First-principles data

hexagonal GaN, Ga-on-N antisite, charge +3, spin 1/2, about Cs symmetry, nucleus: Ga with 3 N at 1.85 to 1.99 Å and 1 Ga at 2.39 Å, 2.39 Å from the atom with the most spin, mean of 2 alike by HSE (remark: this charge is never the stable one; the isotropic part lacks core polarization) → principal ⁶⁹Ga hyperfine value (smallest in size) 32.7 MHz, principal ⁶⁹Ga hyperfine value (middle in size) 33.6 MHz, principal ⁶⁹Ga hyperfine value (largest in size) 85.1 MHz
zinc-blende GaAs, vacancy–H defect pair (V_Ga–H_i), charge 0, spin 1, about Cs symmetry, nucleus: Ga with 4 As at 2.45 to 2.47 Å, 2.45 Å from the atom with the most spin, mean of 2 alike by HSE (remark: the ground state is unsure; rough, as it's sensitive to the k-mesh; the isotropic part lacks core polarization) → principal ⁶⁹Ga hyperfine value (smallest in size) -14.3 MHz, principal ⁶⁹Ga hyperfine value (middle in size) -23.7 MHz, principal ⁶⁹Ga hyperfine value (largest in size) -25.3 MHz
InGaZnO4 (P2/m, #10), Sn–F defect pair (Sn_Ga–F_i), Ga and Zn ordered in rows, charge +1, spin 1/2, about Cs symmetry, nucleus: Ga with 5 O at 1.90 to 2.01 Å, 2.01 Å from the atom with the most spin by HSE (remark: the isotropic part lacks core polarization) → principal ⁶⁹Ga hyperfine value (smallest in size) -115 MHz, principal ⁶⁹Ga hyperfine value (middle in size) -118 MHz, principal ⁶⁹Ga hyperfine value (largest in size) -125 MHz
3C-GaP, Ga vacancy, charge -1, spin 1, about C3v symmetry, nucleus: Ga with 4 P at 2.33 to 2.39 Å, 4.44 Å from the atom with the most spin, mean of 3 alike by HSE (remark: rough, as it's sensitive to the k-mesh; the isotropic part lacks core polarization) → principal ⁶⁹Ga hyperfine value (smallest in size) 4.18 MHz, principal ⁶⁹Ga hyperfine value (middle in size) 4.39 MHz, principal ⁶⁹Ga hyperfine value (largest in size) 7.29 MHz
β-Ga2O3 (C2/m), Ni on Ga's site, charge -1, spin 1, on the Ga site with 6 O at a mean 2.00 Å, about Cs symmetry, nucleus: Ga with 6 O at 1.95 to 2.09 Å, 3.06 Å from the atom with the most spin, mean of 2 alike by HSE (remark: the isotropic part lacks core polarization) → principal ⁶⁹Ga hyperfine value (smallest in size) -5.00 MHz, principal ⁶⁹Ga hyperfine value (middle in size) -6.45 MHz, principal ⁶⁹Ga hyperfine value (largest in size) -6.65 MHz